Simulation summary

Within ωB97M(2)//PBE0-D3(BJ), the gas-phase reaction GaMe(NMe2)2 → GaMe(NMe2) + NMe2 (remark: not checked against measurements) is found to have a bond dissociation energy at 298 K (as an enthalpy) of 319.7 kJ mol⁻¹.